First-principles data

* VPd3 (Pm-3m), (111) surface, 6.6 Å film: MEAM (force field) surface energy 1.84 J/m²
* (010)-oriented Sn<sub>2</sub>Ti surface (Fddd), 4.8 Å thick: HSE06 (remark: doubtful: it includes the strain energy of another functional's geometry) surface energy 0.89 J/m²
* F<sub>5</sub>LaZn (C2/c), point defect V<sub>F</sub><sup>0</sup> (site 1 of 3), 28 atoms per supercell, pure elements as reference: SevenNet-0 (machine-learned potential) defect formation energy 4.54 eV
* K2Na2Zn3CdBi2Sb2 (Cm): PBEsol alloy formation enthalpy from the P3m1 parent compounds KNaCd<sub>2</sub>BiSb and KNaZn<sub>2</sub>BiSb 8.113 meV per atom
* AgMg<sub>2</sub>Sc<sub>3</sub> (P4/mmm), point defect Li<sub>Ag</sub>, 11.1% Li-doped: HSE06 electronic DOS in a window of about ±0.4 eV centered on the Fermi energy 0.679 states/eV per atom
* CuAgZnSiTe4 (C2): SevenNet-l3i5 (machine-learned potential) alloy formation enthalpy from the I-42m parent compounds Cu<sub>2</sub>ZnSiTe<sub>4</sub> and Ag<sub>2</sub>ZnSiTe<sub>4</sub> 3.791 meV per atom
* CGe<sub>3</sub>Si<sub>4</sub> (C2), point defect Cu<sub>i</sub><sup>0</sup>, 64 atoms per supercell, pure elements as reference: PBEsol+D3 (remark: doubtful: it includes the strain energy of another functional's geometry) defect formation energy 1.26 eV
* (100)-oriented Cu<sub>5</sub>Mg surface (C2/m), 11.6 Å thick: r²SCAN+rVV10 electronic DOS in a window of about ±0.2 eV centered on the Fermi energy 0.343 states/eV per atom
* Zr4Au4Al3Ga (P-43m): MACE-MPA-0 (machine-learned potential) K<sub>0</sub> 106 GPa
* Ce<sub>4</sub>N<sub>2</sub>Se<sub>3</sub>, (110)-cut slab, roughly 8 angstroms thick: PBEsol workfunction 3.10 eV
* (110)-oriented Fe<sub>4</sub>RuTi<sub>5</sub> surface (P4/mmm), 6.3 Å thick: PBEsol electronic DOS in a window of about ±0.2 eV centered on the Fermi energy 1.045 states/eV per atom, near-E<sub>F</sub> spin polarization -33.68 %, largest on-site spin moment 1.101 μ_B
* Al<sub>5</sub>GaSb<sub>6</sub> (R3), point defect Cd<sub>Ga</sub>, 1-in-4 replacement: optB88-vdW (remark: doubtful: it includes the strain energy of another functional's geometry) ΔE<sub>sub</sub> 0.63 eV